Calculated properties

| Crystal | Space group | System | Theory | Remark | Axial hyperfine parameter b of ⁹¹Zr (defined by A∥ = a + 2b) [MHz] |
|---|---|---|---|---|---|
| baddeleyite (zirconia) | - | Ga_{Zr}-C_{O}, charge +2, spin 1/2, on the O site with 3 Zr at a mean 2.09 Å, about C1 symmetry, nucleus: Zr with 6 O at 2.02 to 2.28 Å and 1 C at 2.68 Å, 2.68 Å from the atom with the most spin | r2SCAN on HSE06 geometries | the isotropic part lacks core polarization; in a test radical the isotropic part was over 25% off the all-electron value | -8.06 |
| ordered Hf₀.₅Zr₀.₅O₂ | Pc, monoclinic | Y_{Zr}-F_{O}, polar orthorhombic phase, Hf and Zr in alternate (001) planes, charge -1, spin 1/2, on the O site with 1 Hf and 2 Zr at a mean 2.11 Å, about C1 symmetry, nucleus: Zr with 7 O at 2.07 to 2.22 Å, 3.33 Å from the atom with the most spin | DD-PBE0 on HSE06 geometries | hardly checked against measurements for such a metal; this charge is never the stable one; the orbital term is left out, and may be large; the isotropic part lacks core polarization | -3.22 |